Calculated properties

crystal	system	theory	remark	result
the aqueous cleavage of the Si-F bond of Si(SiH3)3-F (a cluster model of silicon after a halogen's etch) by acid hydrolysis with H3O⁺	6 further explicit waters, etchant at 1 mol/L, direct path with no adduct	ωB97M-V/C-PCM//B3LYP-D4	this method missed its lab check; probably too high, as the hydronium must stay beside the bond	largest free energy barrier at 25 °C measured from the reactants or any preceding minimum 76.6 kJ mol⁻¹; per-bond log10 TST rate (rate in s⁻¹) for 1 M etchant at T = 25 °C -0.6
Si–As bond cleavage in SiH2(OH)–AsH2 (cluster model of As-doped Si) by aqueous NH2O⁻	extra explicit waters: 3, etchant: 1 M, mechanism: associative	DLPNO-CCSD(T)/CBS//B3LYP-D4 plus ωB97M-V/SMD solvation	this method missed its lab check	largest free energy barrier at 25 °C measured from the reactants or any preceding minimum 39.0 kJ mol⁻¹; per-bond log10 TST rate (rate in s⁻¹) for 1 M etchant at T = 25 °C 6.0
oxidation of the Si-Si bond of SiH(OH)-Si by H2O2 with HCl in water, on an edge of a ten-atom silicon cage capped with H as on a (100) face (cluster model)	microsolvated by 3 additional waters, 1 M etchant with its components preassociated, oxidation via a stepwise route	LC-ωPBE-D3(BJ)/SMD//B3LYP-D4	this method missed its lab check	largest free energy barrier at 25 °C measured from the reactants or any preceding minimum 113.7 kJ mol⁻¹; log10 of the reaction rate per bond in 1/s from the Eyring equation at 25 °C with the preassociated etchant complex at 1 M -7.1
the aqueous cleavage of the Sn-O bond of SnF3-OSn(OH)3 (a cluster model of SnO2) by water	3 further explicit waters, in pure water, hydrolysis	ωB97M-V/SMD//B3LYP-D4	this method missed its lab check; the metal has fewer neighbors than in many solids, so may react far more easily than its film; the metal may hold too few waters; ωB97M-V's barriers on metals are below measured ones; forms with a further bridge, which can be much lower, were left out	largest free energy barrier at 25 °C measured from the reactants or any preceding minimum 64.8 kJ mol⁻¹; log10 of the Eyring rate constant per bond (s⁻¹) in pure water at 25 °C 1.4
hydrolysis of the Ge–Si bond in the SiGe cluster model GeH2(SiH3)-SiH3 by H2O in aqueous solution	microsolvated by 6 additional waters, in pure water, direct adduct-free channel	ωB97M-V/SMD//B3LYP-D4	this method missed its lab check; rough, as its top isn't a saddle; ωB97M-V's barriers for Ge and SiGe are far above those from measured etch rates	largest free energy barrier at 25 °C measured from the reactants or any preceding minimum 191.1 kJ mol⁻¹; log10 of the Eyring rate constant per bond (s⁻¹) in pure water at 25 °C -20.7
scission of the Si-O bond of Si(OH)3-OSi(CH3)3 by water in aqueous medium, with Si(OH)3-OSi(CH3)3 a cluster model of a silylated oxide or low-k film	pure water, 3 explicit water molecules added, via the associative pathway	ωB97M-V/C-PCM//B3LYP-D4	this method missed its lab check	largest free energy barrier at 25 °C measured from the reactants or any preceding minimum 107.3 kJ mol⁻¹; log10 of the Eyring rate constant per bond (s⁻¹) in pure water at 25 °C -6.0
the aqueous cleavage of the Si-C bond of SiF3-CH2CH2SiH3 (a cluster model of SiC or SiCO) by acid hydrolysis with H3O⁺	3 further explicit waters, etchant at 1 mol/L, associative path	PBE0-D3(BJ)/SMD//B3LYP-D4	this method missed its lab check; probably too high, as the hydronium must stay beside the bond	largest free energy barrier at 25 °C measured from the reactants or any preceding minimum 175.3 kJ mol⁻¹; per-bond log10 TST rate (rate in s⁻¹) for 1 M etchant at T = 25 °C -17.9
aqueous In–P oxidation reaction between H2O2 and the In(OH)2(H2O)–PH2 molecular cluster model of InP	oxidation via a stepwise pathway, no additional explicit solvent water, etchant at 1 M	ωB97M-V/SMD//B3LYP-D4	this method missed its lab check; B3LYP-D4 and ωB97M-V disagree, so the saddle may be misplaced; probably too high, as this functional overestimates saddles with a long O-O bond; the metal has fewer neighbors than in many solids, so may react far more easily than its film; the metal may hold too few waters; ωB97M-V's barriers on metals are below measured ones	largest free energy barrier at 25 °C measured from the reactants or any preceding minimum 129.6 kJ mol⁻¹; per-bond log10 TST rate (rate in s⁻¹) for 1 M etchant at T = 25 °C -9.9
H3O⁺-assisted cleavage of the Si–N bond of Si(NHSiH3)2(OH)-NHSiH3 (a Si3N4 model cluster) by H3PO4 in water	associative route in 1 M pre-associated etchant with 3 extra explicit solvent waters	ωB97M-V/SMD//B3LYP-D4	this method missed its lab check; ωB97M-V's Si-N barriers are far below those from measured etch rates	largest free energy barrier at 25 °C measured from the reactants or any preceding minimum 43.9 kJ mol⁻¹; log10 of the reaction rate per bond in 1/s from the Eyring equation at 25 °C with the preassociated etchant complex at 1 M 5.1
Ge–Si scission in SiGe by F⁻(aq) with NH4⁺(aq) (cluster model: Ge(SiH3)2(OH)-SiH3)	3 additional explicit water molecules, 1 M preassociated etchant, direct pathway without adduct formation	LC-ωPBE-D3(BJ)/SMD//B3LYP-D4	this method missed its lab check; rough, as its top isn't a saddle; ωB97M-V's barriers for Ge and SiGe are far above those from measured etch rates	largest free energy barrier at 25 °C measured from the reactants or any preceding minimum 163.7 kJ mol⁻¹; log10 of the reaction rate per bond in 1/s from the Eyring equation at 25 °C with the preassociated etchant complex at 1 M -15.9
aqueous cleavage of the Si-O bond of Si(OH)2-O in the ring Si(OH)2O(SiH2O) (a cluster model of strained SiO2) by F⁻ with NH4⁺	associative route in 1 M pre-associated etchant with 3 extra explicit solvent waters	r2SCAN-D4/SMD//B3LYP-D4	this method missed its lab check	largest free energy barrier at 25 °C measured from the reactants or any preceding minimum 13.5 kJ mol⁻¹; log10 of the reaction rate per bond in 1/s from the Eyring equation at 25 °C with the preassociated etchant complex at 1 M 10.4
Ge-Ge bond oxidation of Ge(GeH3)3-GeH3 (germanium cluster model) by H2O2 with HCl in aqueous solution	+3 explicit H2O, [preassociated etchant] = 1 M, one-step oxidation	ωB97M-V/C-PCM//B3LYP-D4	this method missed its lab check; probably too high, as this functional overestimates saddles with a long O-O bond; ωB97M-V's barriers for Ge and SiGe are far above those from measured etch rates	largest free energy barrier at 25 °C measured from the reactants or any preceding minimum 153.5 kJ mol⁻¹; log10 of the reaction rate per bond in 1/s from the Eyring equation at 25 °C with the preassociated etchant complex at 1 M -14.1
Si etch reaction in which OH⁻(aq) accompanied by N(CH3)4⁺(aq) cleaves the Si-Si bond of the model cluster SiH2F-SiH3	associative route in 1 M pre-associated etchant with 3 extra explicit solvent waters	r2SCAN-D4/SMD//B3LYP-D4	this method missed its lab check; rough, as its top isn't a saddle	largest free energy barrier at 25 °C measured from the reactants or any preceding minimum 28.4 kJ mol⁻¹; log10 of the reaction rate per bond in 1/s from the Eyring equation at 25 °C with the preassociated etchant complex at 1 M 7.8
attack by two HF(aq) on the SiN_x model cluster Si(NH2)(OH)2-NHSiH3 with rupture of the Si–N bond	associative route in 1 M pre-associated etchant with 3 extra explicit solvent waters	r2SCAN-D4/SMD//B3LYP-D4	this method missed its lab check; probably overstates the barrier, as another protonated group would leave first; ωB97M-V's Si-N barriers are far below those from measured etch rates	largest free energy barrier at 25 °C measured from the reactants or any preceding minimum 24.1 kJ mol⁻¹; log10 of the reaction rate per bond in 1/s from the Eyring equation at 25 °C with the preassociated etchant complex at 1 M 8.6
splitting of the Si-H bond of the SiGe model compound SiH(GeH3)(OH)-H by the F⁻ anion in water	extra explicit waters: 3, etchant: 1 M, mechanism: associative	DLPNO-CCSD(T)/CBS//B3LYP-D4 plus ωB97M-V/SMD solvation	this method missed its lab check; rough, as its top isn't a saddle	largest free energy barrier at 25 °C measured from the reactants or any preceding minimum 93.4 kJ mol⁻¹; per-bond log10 TST rate (rate in s⁻¹) for 1 M etchant at T = 25 °C -3.6
water-induced Si–O bond rupture in a low-κ organosilicate modeled as a Si(CH3)2(OH)-OH cluster in aqueous solution	pure water, 3 explicit water molecules added, via the associative pathway	LC-ωPBE-D3(BJ)/SMD//B3LYP-D4	this method missed its lab check	largest free energy barrier at 25 °C measured from the reactants or any preceding minimum 137.9 kJ mol⁻¹; log10 of the Eyring rate constant per bond (s⁻¹) in pure water at 25 °C -11.4
aqueous cleavage of the Si-C bond of SiF3-C≡CH (a cluster model of a low-k film, as made or after a plasma) by OH⁻	associative alternative to the lowest reaction path identified, at 1 M etchant with 3 more explicit waters	ωB97M-V/SMD//B3LYP-D4	this method missed its lab check; rough, as a constrained structure stands in for a saddle	largest free energy barrier at 25 °C measured from the reactants or any preceding minimum 84.2 kJ mol⁻¹
the aqueous cleavage of the Sn-O bond of SnF3-OSi(OH)3 (a cluster model of a silicate of Sn) by OH⁻	3 further explicit waters, etchant at 1 mol/L, hydrolysis	PBE0-D3(BJ)/SMD//B3LYP-D4	this method missed its lab check; the metal has fewer neighbors than in many solids, so may react far more easily than its film; the metal may hold too few waters; ωB97M-V's barriers on metals are below measured ones; forms with a further bridge, which can be much lower, were left out	largest free energy barrier at 25 °C measured from the reactants or any preceding minimum 46.8 kJ mol⁻¹; per-bond log10 TST rate (rate in s⁻¹) for 1 M etchant at T = 25 °C 4.6
Si–N bond cleavage by aqueous HF2⁻ in the silicon nitride cluster model Si(NH2)3-NH2	extra explicit waters: 6, etchant: 1 M, mechanism: associative	ωB97M-V/SMD//B3LYP-D4	this method missed its lab check; ωB97M-V's Si-N barriers are far below those from measured etch rates	largest free energy barrier at 25 °C measured from the reactants or any preceding minimum 22.7 kJ mol⁻¹; per-bond log10 TST rate (rate in s⁻¹) for 1 M etchant at T = 25 °C 8.8
water attack on the Si-O bond of Si(OH)2-O in the Si(OH)2O(SiH2O) ring (cluster model for strained SiO2), aided by NH3, in aqueous solution	extra explicit waters: 3, etchant: 1 M, mechanism: associative	PBE0-D3(BJ)/SMD//B3LYP-D4	this method missed its lab check	largest free energy barrier at 25 °C measured from the reactants or any preceding minimum 24.6 kJ mol⁻¹; per-bond log10 TST rate (rate in s⁻¹) for 1 M etchant at T = 25 °C 8.5
HF-induced Ti–N bond rupture in the oxidized titanium nitride surface model TiF3-NHTi(OH)3 under aqueous conditions	3 extra explicit H2O, [etchant] = 1 M, incoming ligand coordinates to the metal first	r2SCAN-D4/SMD//B3LYP-D4	this method missed its lab check; the metal has fewer neighbors than in many solids, so may react far more easily than its film; the metal may hold too few waters; ωB97M-V's barriers on metals are below measured ones; forms with a further bridge, which can be much lower, were left out	largest free energy barrier at 25 °C measured from the reactants or any preceding minimum 33.9 kJ mol⁻¹; per-bond log10 TST rate (rate in s⁻¹) for 1 M etchant at T = 25 °C 6.9
H3PO4-facilitated reaction of water with SiH2(OH)-SiH3 (a silicon cluster model) that breaks the Si–Si bond in aqueous solution	3 additional explicit water molecules, 1 M etchant, direct pathway without adduct formation	LC-ωPBE-D3(BJ)/SMD//B3LYP-D4	this method missed its lab check	largest free energy barrier at 25 °C measured from the reactants or any preceding minimum 129.0 kJ mol⁻¹; per-bond log10 TST rate (rate in s⁻¹) for 1 M etchant at T = 25 °C -9.8
Sc–O bond cleavage in Sc(OH)2(H2O)-OSc(OH)2(H2O) (a cluster model of Sc2O3) by HF together with H3O⁺ in aqueous solution	microsolvated by 3 additional H2O, c(preassociated etchant) = 1 mol/L, entering ligand first adds to the metal center	ωB97M-V/C-PCM//B3LYP-D4	this method missed its lab check; the metal has fewer neighbors than in many solids, so may react far more easily than its film; the metal may hold too few waters; ωB97M-V's barriers on metals are below measured ones; forms with a further bridge, which can be much lower, were left out	largest free energy barrier at 25 °C measured from the reactants or any preceding minimum 48.0 kJ mol⁻¹; log10 of the reaction rate per bond in 1/s from the Eyring equation at 25 °C with the preassociated etchant complex at 1 M 4.4
aqueous cleavage of the Ti-N bond of Ti(OOH)(OH)2-NHTi(OH)3 (a cluster model of titanium nitride in peroxide) by HF2⁻	3 additional explicit water molecules, 1 M etchant, alternative to the lowest pathway found, incoming group binds to the metal first	ωB97M-V/C-PCM//B3LYP-D4	this method missed its lab check; the metal has fewer neighbors than in many solids, so may react far more easily than its film; the metal may hold too few waters; ωB97M-V's barriers on metals are below measured ones; forms with a further bridge, which can be much lower, were left out	largest free energy barrier at 25 °C measured from the reactants or any preceding minimum 41.0 kJ mol⁻¹
HF2⁻-mediated Si–O bond scission in the SiO2 model cluster Si(OSiH3)F2-OSiH3 in water	no additional explicit H2O molecules, 1 mol/L etchant, associative route	PBE0-D3(BJ)/SMD//B3LYP-D4	this method missed its lab check; with so few waters the barrier may be far off	largest free energy barrier at 25 °C measured from the reactants or any preceding minimum 69.0 kJ mol⁻¹; per-bond log10 TST rate (rate in s⁻¹) for 1 M etchant at T = 25 °C 0.7
the aqueous cleavage of the Si-O bond of Si(OH)3-OSn(OH)3 (a cluster model of a silicate of Sn) by OH⁻	3 further explicit waters, etchant at 1 mol/L, associative path	ωB97M-V/SMD//B3LYP-D4	this method missed its lab check; the metal has fewer neighbors than in many solids, so may react far more easily than its film; the metal may hold too few waters; forms with a further bridge, which can be much lower, were left out	largest free energy barrier at 25 °C measured from the reactants or any preceding minimum 72.2 kJ mol⁻¹; per-bond log10 TST rate (rate in s⁻¹) for 1 M etchant at T = 25 °C 0.1
OH⁻-mediated Si–O bond scission in the SiO2 model cluster Si(OH)F2-OSiH3 in water	extra explicit waters: 6, etchant: 1 M, mechanism: associative	ωB97M-V/C-PCM//B3LYP-D4	this method missed its lab check	largest free energy barrier at 25 °C measured from the reactants or any preceding minimum 60.5 kJ mol⁻¹; per-bond log10 TST rate (rate in s⁻¹) for 1 M etchant at T = 25 °C 2.2
Hf–N bond cleavage in HfF3-NHHf(OH)3 (a cluster model of the oxidized hafnium nitride surface) by F⁻ in aqueous solution	3 extra explicit H2O, [etchant] = 1 M, incoming ligand coordinates to the metal first	PBE0-D3(BJ)/SMD//B3LYP-D4	this method missed its lab check; the metal has fewer neighbors than in many solids, so may react far more easily than its film; the metal may hold too few waters; ωB97M-V's barriers on metals are below measured ones; forms with a further bridge, which can be much lower, were left out	largest free energy barrier at 25 °C measured from the reactants or any preceding minimum 91.5 kJ mol⁻¹; per-bond log10 TST rate (rate in s⁻¹) for 1 M etchant at T = 25 °C -3.2
Ge–Si bond cleavage in GeH(SiH3)(OH)-SiH3 (SiGe cluster model) by OH⁻ and N(CH3)4⁺ in aqueous solution	1 M pre-complexed etchant, +3 explicit H2O, associative route, alternative to the lowest route found	r2SCAN-D4/SMD//B3LYP-D4	this method missed its lab check; the vibrations don't confirm a saddle; ωB97M-V's barriers for Ge and SiGe are far above those from measured etch rates	largest free energy barrier at 25 °C measured from the reactants or any preceding minimum 84.4 kJ mol⁻¹
Ge(SiH3)(OH)2-SiH3 + HO2⁻ reaction in aqueous solution (Ge–Si bond oxidation, SiGe cluster model)	1 further explicit water, etchant at 1 mol/L, a second alternative to the lowest path found, multistep oxidation	ωB97M-V/SMD//B3LYP-D4	this method missed its lab check; rough, as a constrained structure stands in for a saddle; with so few waters the barrier may be far off; ωB97M-V's barriers for Ge and SiGe are far above those from measured etch rates	largest free energy barrier at 25 °C measured from the reactants or any preceding minimum 38.1 kJ mol⁻¹
aqueous cleavage of the Si-O bond of Si(OH)3-OGe(OH)3 (a cluster model of SiGe's oxide) by HF with HCl	associative route in 1 M pre-associated etchant with 3 extra explicit solvent waters	PBE0-D3(BJ)/SMD//B3LYP-D4	this method missed its lab check	largest free energy barrier at 25 °C measured from the reactants or any preceding minimum 55.2 kJ mol⁻¹; log10 of the reaction rate per bond in 1/s from the Eyring equation at 25 °C with the preassociated etchant complex at 1 M 3.1
silicon nitride Si-N scission by OH⁻ with N(CH3)4⁺ (aqueous, cluster model Si(OH)3-NHSi(OH)3)	associative route in 1 M pre-associated etchant with 3 extra explicit solvent waters	PBE0-D3(BJ)/SMD//B3LYP-D4	this method missed its lab check; ωB97M-V's Si-N barriers are far below those from measured etch rates	largest free energy barrier at 25 °C measured from the reactants or any preceding minimum 53.7 kJ mol⁻¹; log10 of the reaction rate per bond in 1/s from the Eyring equation at 25 °C with the preassociated etchant complex at 1 M 3.4